Calculated properties

At the optB86b-vdW on r²SCAN geometries level, dissolved Hf in Nb (Im-3m) (remark: the same calculation in r2SCAN missed its lab check on differences between solutes) shows a Q_vac (equilibrium, from the most stable site) of 3.09 eV.

According to optB86b-vdW on r²SCAN geometries, V impurity in Os (No. 194) (remark: the same calculation in r2SCAN missed its lab check on differences between solutes) has a Q_vac (equilibrium, from the most stable site) of 6.34 eV.